First-principles data

NaAu<sub>2</sub> (P6/mmm)
functional: GGA-PBEsol
electrical resistivity at 300 K: 3.7 μΩ·cm

zinc-blende InP (F-43m)
functional: vdW-DF-cx
computed bandgap: 0.58 eV
measured: band gap = 1.29 eV (298 K)